{"formula": "anatase cell of 16 TiO2 units with 1 Zn and 1 W occupying Ti positions", "case": "lowest-energy config. found, stress = 0, s.g. Pmm2", "xc": "r2SCAN+rVV10", "remark": "not checked against measurements", "mean bond length of Ti [Å]": 1.943, "effective coordination number of Ti": 5.9, "mean bond length of Zn [Å]": 2.040, "effective coordination number of Zn": 5.7, "mean bond length of W [Å]": 1.905, "effective coordination number of W": 5.9}